Simulation summary

With DFT-r2SCAN, we obtain for the Mössbauer signal from 237Np nuclei in KLiNpBr<sub>5</sub> in C2/c a Np isomer shift relative to NpAl<sub>2</sub> of 29 mm/s. Calculations on the Mössbauer signal from 237Np nuclei in MnSc<sub>2</sub>NpO<sub>8</sub> in Cmmm with DFT-r2SCAN yield a Np isomer shift relative to NpAl<sub>2</sub> of -60 mm/s. Calculations on the Mössbauer signal from 237Np nuclei in Sr<sub>4</sub>Ce<sub>3</sub>NpN<sub>8</sub> in R-3m with DFT-r2SCAN yield a Np isomer shift relative to NpAl<sub>2</sub> of -12 mm/s. With DFT-r2SCAN, we obtain for the 237Np Mössbauer spectrum of MnNpO4(OH)2 in P-1 a Np isomer shift relative to NpAl<sub>2</sub> of -75 mm/s. Calculations on the 237Np Mössbauer spectrum of CsNpI6 in R-3m with DFT-r2SCAN yield a Np isomer shift relative to NpAl<sub>2</sub> of 0.00 mm/s. With r²SCAN+rVV10, we obtain for the Mössbauer signal from 237Np nuclei in KCuNpCl<sub>6</sub> in P-31c a Np isomer shift relative to NpAl<sub>2</sub> of -2 mm/s.